Simulation summary

[rev-vdW-DF2] V2PtSe6 (C2/m), AFM stacking of FM (010) layers: atomic volume = 20.0 Å^3/atom
[r²SCAN+D3(BJ)] C3H20N4O10 (Fmm2), at 2 GPa (remark: doubtful): harmonic average of the effective mass of holes over crystal directions = 5.378 m0
[DFT-LDA] CuHf6TeSe (P-6) (remark: doubtful: it includes the strain energy of another functional's geometry): formation enthalpy = -0.50 eV per atom
[HSE] InGa2Sc3N6 (Amm2), -2% biaxial strain in the (001) plane: calculated smallest direct gap = 1.524 eV